Calculated properties

- acetic acid adsorbed on α-cristobalite SiO2(101) with 4.9 single silanols per nm², coverage 0.61 per nm², intact: RPA+rSE@PBEsol//r²SCAN+rVV10 (remark: the same calculation in CCSD(T)-corrected RPA+rSE missed its lab check) adsorption energy (negative if bound) -0.86 eV